HSE gives Ba_Si in c-Si (remark: not converged with the cell's size; unreliable, as a larger cell changes the relaxation energy greatly) a lattice relaxation energy for electron capture by the +1 charge state of 0.07 eV.

r²SCAN predicts that Fe_Si in 3C-SiC (total magnetic moment 3 μB for q = +1 and 4 μB for q = 0) (remark: a lower electronic state was found; such values missed their lab check) has a Franck–Condon energy EFC in final charge state +1, from the ground-state geometry of initial charge state 0 of 0.26 eV, a HR factor, q = +1, starting at the q = 0 geometry of 4.0, an effective phonon energy ħΩ in charge state +1, along the +1/0 configuration coordinate of 54 meV, a Franck–Condon energy EFC in final charge state 0, from the ground-state geometry of initial charge state +1 of 0.30 eV, a HR factor, q = 0, starting at the q = +1 geometry of 4.4 and an effective phonon energy ħΩ in charge state 0, along the +1/0 configuration coordinate of 59 meV.

DD-r²SCAN gives As on Ga's site in zinc-blende GaP in F-43m (net spin 1 μB at charge +1 and 0 μB at charge 0) (remark: such values missed their lab check) a Franck–Condon energy EFC in final charge state +1, from the ground-state geometry of initial charge state 0 of 0.17 eV, a HR factor, q = +1, starting at the q = 0 geometry of 6.0, an effective phonon energy ħΩ in charge state +1, along the +1/0 configuration coordinate of 27 meV, a Franck–Condon energy EFC in final charge state 0, from the ground-state geometry of initial charge state +1 of 0.18 eV, a HR factor, q = 0, starting at the q = +1 geometry of 6.2 and an effective phonon energy ħΩ in charge state 0, along the +1/0 configuration coordinate of 27 meV.

r²SCAN gives B_i in c-BN (total magnetic moment 0 μB for q = +3 and 1 μB for q = +2) (remark: one charge is never the lowest (negative U); such values missed their lab check) a Franck–Condon energy EFC in final charge state +3, from the ground-state geometry of initial charge state +2 of 2.13 eV.

HISS predicts that Pt_Zr in monoclinic ZrO2 in P2_1/c, no. 14 (total magnetic moment 0 μB for q = 0 and 1 μB for q = -1) (remark: one charge is never the lowest (negative U); such values missed their lab check) has a Franck–Condon energy EFC in final charge state 0, from the ground-state geometry of initial charge state -1 of 1.67 eV, a HR factor, q = 0, starting at the q = -1 geometry of 29, an effective phonon energy ħΩ in charge state 0, along the 0/-1 configuration coordinate of 53 meV, a Franck–Condon energy EFC in final charge state -1, from the ground-state geometry of initial charge state 0 of 1.59 eV, a HR factor, q = -1, starting at the q = 0 geometry of 33 and an effective phonon energy ħΩ in charge state -1, along the 0/-1 configuration coordinate of 44 meV.

HSE predicts that Bi on La's site in hexagonal La2O3 in P-3m1 (net spin 1 μB at charge -1 and 0 μB at charge -2) (remark: one charge is never the lowest (negative U); the same atoms are lower as another defect; such values missed their lab check) has a Franck–Condon energy EFC in final charge state -1, from the ground-state geometry of initial charge state -2 of 1.12 eV, a HR factor, q = -1, starting at the q = -2 geometry of 56, an effective phonon energy ħΩ in charge state -1, along the -1/-2 configuration coordinate of 16 meV, a Franck–Condon energy EFC in final charge state -2, from the ground-state geometry of initial charge state -1 of 1.20 eV, a HR factor, q = -2, starting at the q = -1 geometry of 50 and an effective phonon energy ħΩ in charge state -2, along the -1/-2 configuration coordinate of 20 meV.

HISS gives Al_Ga-V_Ga in indium gallium zinc oxide InGaZnO4 in P2/m, no. 10 (ordered cation arrangement, net magnetization 0 μB (q = -1), 1 μB (q = -2), local-minimum rather than ground-state structure for q = -1) (remark: one charge is never the lowest (negative U); a lower electronic state was found; such values missed their lab check) a Franck–Condon energy EFC in final charge state -1, from the ground-state geometry of initial charge state -2 of 2.63 eV.

HISS gives Rh on Ti's site in tetragonal SrTiO3 in I4/mcm (net spin 2 μB at charge +1 and 1 μB at charge 0) (remark: depends on the cell's size; may include a distortion of the host itself; such values missed their lab check) a Franck–Condon energy EFC in final charge state +1, from the ground-state geometry of initial charge state 0 of 0.94 eV, a HR factor, q = +1, starting at the q = 0 geometry of 17, an effective phonon energy ħΩ in charge state +1, along the +1/0 configuration coordinate of 47 meV, a Franck–Condon energy EFC in final charge state 0, from the ground-state geometry of initial charge state +1 of 1.00 eV, a HR factor, q = 0, starting at the q = +1 geometry of 18 and an effective phonon energy ħΩ in charge state 0, along the +1/0 configuration coordinate of 48 meV.

HSE gives Se_As-H_i in cubic GaAs (total magnetic moment 0 μB for q = +2 and 1 μB for q = +1, metastable configuration at q = +1) (remark: one charge is never the lowest (negative U); the pair isn't bound at some charges; such values missed their lab check) a Franck–Condon energy EFC in final charge state +2, from the ground-state geometry of initial charge state +1 of 0.38 eV, a HR factor, q = +2, starting at the q = +1 geometry of 20, an effective phonon energy ħΩ in charge state +2, along the +2/+1 configuration coordinate of 19 meV, a Franck–Condon energy EFC in final charge state +1, from the ground-state geometry of initial charge state +2 of 0.30 eV, a HR factor, q = +1, starting at the q = +2 geometry of 18 and an effective phonon energy ħΩ in charge state +1, along the +2/+1 configuration coordinate of 16 meV.

r²SCAN predicts that V_Ga-H_i in beta-Ga2O3 in C2/m, no. 12 (Ga sublattice position coordinated by 4 O atoms, mean separation 1.84 Å, total spin magnetization 2 μB (charge state +2), 1 μB (charge state +1)) (remark: the same atoms are lower as another defect; from an extrapolated curve; such values missed their lab check) has a Franck–Condon energy EFC in final charge state +2, from the ground-state geometry of initial charge state +1 of 1.15 eV.

HISS predicts that Sn_Si-H_i in alpha-quartz SiO2 (total magnetic moment 1 μB for q = 0 and 0 μB for q = -1) (remark: it has rearranged away from the named sites; such values missed their lab check) has a Franck–Condon energy EFC in final charge state 0, from the ground-state geometry of initial charge state -1 of 1.53 eV, a HR factor, q = 0, starting at the q = -1 geometry of 45, an effective phonon energy ħΩ in charge state 0, along the 0/-1 configuration coordinate of 29 meV, a Franck–Condon energy EFC in final charge state -1, from the ground-state geometry of initial charge state 0 of 1.96 eV, a HR factor, q = -1, starting at the q = 0 geometry of 58 and an effective phonon energy ħΩ in charge state -1, along the 0/-1 configuration coordinate of 30 meV.

HSE gives O on N's site next to interstitial H in wurtzite AlN in P63mc (net spin 0 μB at charge +2 and 1 μB at charge +1, in a metastable form at charge +2) (remark: one charge is never the lowest (negative U); the pair isn't bound at some charges; such values missed their lab check) a Franck–Condon energy EFC in final charge state +2, from the ground-state geometry of initial charge state +1 of 3.62 eV.

DD-r²SCAN predicts that Mo_Al in corundum (Al2O3) (total magnetic moment 1 μB for q = -2 and 0 μB for q = -3) (remark: such values missed their lab check) has a Franck–Condon energy EFC in final charge state -2, from the ground-state geometry of initial charge state -3 of 1.13 eV, a HR factor, q = -2, starting at the q = -3 geometry of 14, an effective phonon energy ħΩ in charge state -2, along the -2/-3 configuration coordinate of 72 meV, a Franck–Condon energy EFC in final charge state -3, from the ground-state geometry of initial charge state -2 of 1.11 eV, a HR factor, q = -3, starting at the q = -2 geometry of 14 and an effective phonon energy ħΩ in charge state -3, along the -2/-3 configuration coordinate of 70 meV.

r²SCAN predicts that S_O-V_O in monoclinic HfO2 in P2_1/c, no. 14 (3-fold Hf-coordinated O site (mean distance 2.08 Å) and 3-fold Hf-coordinated O site (mean distance 2.08 Å), total magnetic moment 1 μB for q = +3 and 0 μB for q = +2, metastable configuration for q = +3) (remark: it has rearranged away from the named sites; one charge is never the lowest (negative U); from an extrapolated curve; such values missed their lab check) has a Franck–Condon energy EFC in final charge state +3, from the ground-state geometry of initial charge state +2 of 0.78 eV and a HR factor, q = +3, starting at the q = +2 geometry of 25.

r²SCAN gives Bi_Ge-C_Ge in α-Ge (total magnetic moment 0 μB for q = +1 and 1 μB for q = 0) (remark: such values missed their lab check) a Franck–Condon energy EFC in final charge state +1, from the ground-state geometry of initial charge state 0 of 0.24 eV, a HR factor, q = +1, starting at the q = 0 geometry of 14, an effective phonon energy ħΩ in charge state +1, along the +1/0 configuration coordinate of 18 meV and an effective phonon energy ħΩ in charge state 0, along the +1/0 configuration coordinate of 11 meV.

r²SCAN predicts that V_Ga-F_i in wurtzite GaN in P6_3mc, no. 186 (total magnetic moment 0 μB for q = -2 and 1 μB for q = -3) (remark: a lower electronic state was found; one charge is never the lowest (negative U); from an extrapolated curve; such values missed their lab check) has a Franck–Condon energy EFC in final charge state -3, from the ground-state geometry of initial charge state -2 of 3.60 eV.

DD-r²SCAN gives Ni on Zn's site in wurtzite ZnO in P63mc (net spin 3 μB at charge +1 and 2 μB at charge 0) (remark: such values missed their lab check) a Franck–Condon energy EFC in final charge state +1, from the ground-state geometry of initial charge state 0 of 0.96 eV, a HR factor, q = +1, starting at the q = 0 geometry of 17, an effective phonon energy ħΩ in charge state +1, along the +1/0 configuration coordinate of 54 meV, a Franck–Condon energy EFC in final charge state 0, from the ground-state geometry of initial charge state +1 of 1.01 eV, a HR factor, q = 0, starting at the q = +1 geometry of 19 and an effective phonon energy ħΩ in charge state 0, along the +1/0 configuration coordinate of 50 meV.

DD-r²SCAN gives B on Si's site next to a vacancy of N in beta-Si3N4 in P63/m (on the N site with 3 Si neighbours at a mean 1.73 Å, net spin 1 μB at charge -1 and 0 μB at charge -2) (remark: one charge is never the lowest (negative U); the pair isn't bound at some charges; such values missed their lab check) a Franck–Condon energy EFC in final charge state -1, from the ground-state geometry of initial charge state -2 of 2.13 eV and a Franck–Condon energy EFC in final charge state -2, from the ground-state geometry of initial charge state -1 of 1.90 eV.

HSE predicts that Y_C in C in Fd-3m, no. 227 (total magnetic moment 1 μB for q = 0 and 0 μB for q = -1) (remark: such values missed their lab check) has a Franck–Condon energy EFC in final charge state 0, from the ground-state geometry of initial charge state -1 of 0.46 eV, a HR factor, q = 0, starting at the q = -1 geometry of 16, an effective phonon energy ħΩ in charge state 0, along the 0/-1 configuration coordinate of 28 meV, a Franck–Condon energy EFC in final charge state -1, from the ground-state geometry of initial charge state 0 of 0.41 eV, a HR factor, q = -1, starting at the q = 0 geometry of 23 and an effective phonon energy ħΩ in charge state -1, along the 0/-1 configuration coordinate of 18 meV.

DD-r²SCAN gives S_O in hafnium zirconium oxide HfZrO4 in Pc, no. 7 (O site, 2 Hf + 1 Zr neighbours at a mean 2.11 Å, net moment 1 μB at charge +3 and 0 μB at charge +2, metastable form at charge +3) (remark: one charge is never the lowest (negative U); such values missed their lab check) a Franck–Condon energy EFC in final charge state +3, from the ground-state geometry of initial charge state +2 of 0.93 eV, a HR factor, q = +3, starting at the q = +2 geometry of 28, an effective phonon energy ħΩ in charge state +3, along the +3/+2 configuration coordinate of 26 meV, a Franck–Condon energy EFC in final charge state +2, from the ground-state geometry of initial charge state +3 of 1.37 eV, a HR factor, q = +2, starting at the q = +3 geometry of 40 and an effective phonon energy ħΩ in charge state +2, along the +3/+2 configuration coordinate of 30 meV.

HSE predicts that Cr_Ti in anatase (TiO2) (total magnetic moment 1 μB for q = +3 and 2 μB for q = +2) (remark: the same atoms are lower as another defect; the spin is unsure; such values missed their lab check) has a Franck–Condon energy EFC in final charge state +3, from the ground-state geometry of initial charge state +2 of 1.02 eV, a HR factor, q = +3, starting at the q = +2 geometry of 27, an effective phonon energy ħΩ in charge state +3, along the +3/+2 configuration coordinate of 32 meV, a Franck–Condon energy EFC in final charge state +2, from the ground-state geometry of initial charge state +3 of 1.23 eV, a HR factor, q = +2, starting at the q = +3 geometry of 35 and an effective phonon energy ħΩ in charge state +2, along the +3/+2 configuration coordinate of 30 meV.

DD-r²SCAN gives Ca on Sn's site in rutile SnO2 in P42/mnm (net spin 3 μB at charge +1 and 2 μB at charge 0) (remark: the spin is unsure; from an extrapolated curve; such values missed their lab check) a Franck–Condon energy EFC in final charge state +1, from the ground-state geometry of initial charge state 0 of 1.18 eV and a HR factor, q = +1, starting at the q = 0 geometry of 35.

DD-r²SCAN gives P_i in zincblende InP in F-43m, no. 216 (total magnetic moment 0 μB for q = +3 and 1 μB for q = +2) (remark: one charge is never the lowest (negative U); such values missed their lab check) a Franck–Condon energy EFC in final charge state +3, from the ground-state geometry of initial charge state +2 of 0.59 eV and a Franck–Condon energy EFC in final charge state +2, from the ground-state geometry of initial charge state +3 of 0.77 eV.

r²SCAN predicts that H_i in 2H-MoS2 (total magnetic moment 0 μB for q = +1 and 1 μB for q = 0) (remark: from an extrapolated curve; such values missed their lab check) has a Franck–Condon energy EFC in final charge state 0, from the ground-state geometry of initial charge state +1 of 0.45 eV.